Q: What does r²SCAN+rVV10 give for a surface Co atom (bonded to 7 Si, and to Ru of the adsorbate; 0.7 Å below the adsorbate-free surface's top heavy atom) beside intact adsorbed RuO4 on uncovered (111) face of CoSi2 with a terminal silicon–cobalt–silicon trilayer (coverage 0.91 × 10¹⁴ cm⁻²) (remark: partly dissociated, with a bond stretched by over 18%; may be in another magnetic state; at best metastable, as a reacted form is lower; a bond of the surface opens)?
A: The minimum bond distance r_min(Co–Si) is 2.24 angstrom, the longest Co–Si bond length is 2.40 angstrom and the surface–adsorbate Co–Ru bond length is 2.41 angstrom.